{"compound": "sphalerite zinc(II) selenide", "system": "Al-vacancy pair (Al_Zn–Va_Se)", "method": "r²SCAN", "remark": "the host may rearrange around Al_Zn–v_Se(0); the host may rearrange around Al_Zn–v_Se(-1)", "metastable transition level above valence band (0/-1) [eV]": 1.34}
{"compound": "AuSiP", "space_group": "R3m", "system": "(11-20) surface, ending in AuSiP over AuSiP, from the bulk band edges", "method": "HSE", "ionization energy [eV]": 6.1}
{"compound": "YAlSe3", "space_group": "Cmc21, no. 36", "method": "r²SCAN+rVV10", "energy above hull [meV/atom]": 24, "cohesive energy [eV/atom]": 4.81, "density [g/cm³]": 4.27}
{"compound": "α-quartz silicon dioxide", "system": "Li interstitial, under the most favorable growth conditions for the defect", "method": "r²SCAN with HSE06 band edges", "remark": "further charges may be stable", "formation energy with Fermi level in mid gap [eV]": -0.39}
{"compound": "beta-barium hexafluorozirconate", "system": "(201) face, terminated by 4 F over 2 F, from the bulk band edges", "method": "r²SCAN", "ionization energy [eV]": 9.0}
{"compound": "Ca3SiO", "space_group": "Imma, no. 74", "system": "substitutional La impurity at the Ca site, lattice site 4e (0, 0.25, 0.04), growth environment where the defect forms most readily", "method": "r²SCAN with HSE06 band edges", "formation energy with Fermi level in mid gap [eV]": 0.44}
{"compound": "Zr5Pt2.25Ir0.75", "space_group": "P63/mcm, no. 193", "system": "random solid solution", "method": "r²SCAN", "mean nearest neighbour distances (Zr–Pt) [Å]": 2.91, "mean nearest neighbour distances (Zr–Ir) [Å]": 2.88, "mean nearest neighbour distances (Pt–Pt) [Å]": 3.20, "mean nearest neighbour distances (Pt–Ir) [Å]": 3.38, "mean nearest neighbour distances (Ir–Ir) [Å]": 3.14}
{"compound": "Dy2CuB8O16", "space_group": "P21/c, no. 14", "system": "copper–dysprosium anti-site defect pair, charge: 0", "method": "r²SCAN", "energy to exchange two nearby atoms [eV]": 2.99}